Calculated properties

Crystal & Symmetry & System & Method & Remark & Net spin on the atom (in its Voronoi cell) [electrons] \\
\hline
diamond cubic silicon & #227 & silicon self-interstitial, charge +1, spin 1/2, about C3v symmetry, nucleus: Si with 4 Si at 2.35 to 2.36 Å, 5.68 Å from the atom with the most spin, mean of 3 alike & PBEsol on HSE06 geometries & this charge is never the stable one & 0.004 \\